DFT results

Compound; Space group; Case; Method; N height above the topmost atom of the film [angstrom]; d_min(N_ads–Si) [angstrom]; d_min(N_ads–Ti) [angstrom]
TiSi₂; Fddd, No. 70; suspended (111)-oriented film, 1.24 nm in thickness,, a < b < c setting, 20 atomic layers, Si-terminated on both faces with the cut 0.28 Å above the next Si layer, ordered N adlayer of 4.4 atoms/nm² on the top face; r2SCAN; -0.14; 1.72; 2.01